Computed values

1. In for Si in plane 3 (site 2, with 4 Si as neighbours) at a contact of amorphous Ti0.50Si0.50 on Si, sample 11: r2SCAN (VASP, relaxed, spin orbit: False) ΔE_seg (bulk reference) -1.29 eV, shift in the Schottky barrier for electrons 0.250 eV, change in volume relative to the undoped structure 3.96 Å3